First-principles data

compound  space group  case  method  remark  result
orthorhombic MgV2O4  Cmcm  -  DFT-HSE06  -  magnetic moment per atom 0.57 Bohr magnetons per atom
orthorhombic TaB  Pnma  -  MS-B86bl  -  mean density of states in a window of roughly ±0.2 eV centred on EF 0.185 states/eV per atom
α-BaCu2Se2  -  under biaxial strain of +3% in the (001) plane  M06-HF  -  strong optical absorption onset E_onset at 10 μm⁻¹ 7.319 eV; optical reflectance for 589 nm light 12.93 %; refractive index at 589 nm 2.123; 589 nm extinction coefficient 0.000; refractive index at 193 nm 2.533; 193 nm extinction coefficient 0.000
monoclinic TlH2N  P2_1/m  under biaxial strain of +1% in the (001) plane  rev-vdW-DF2  doubtful: a label or description may not fit the structure that was computed  mean atomic volume 13.9 Å³/atom
tetragonal Au5Zn3  P4/mmm  -  DFT-HSE06  -  mean density of states in a window of roughly ±0.2 eV centred on EF 0.190 states/eV per atom
tetragonal Ba2SrRuS6  I4/m  -  MACE-MPA-0 (machine-learned potential)  without LO-TO splitting  highest-frequency Γ mode without LO–TO splitting 287 1/cm
rhombohedral Hf2ZrN2  R3m  under 5 GPa  DFT-r2SCAN  -  optical reflectance for 589 nm light 49.48 %; refractive index at 589 nm 2.774; 589 nm extinction coefficient 2.779; refractive index at 193 nm 2.446; 193 nm extinction coefficient 1.679
monoclinic NaAuS2  C2/m  -  DFT-HSE06  doubtful: it includes the strain energy of another functional's geometry  ΔEf -0.51 eV/atom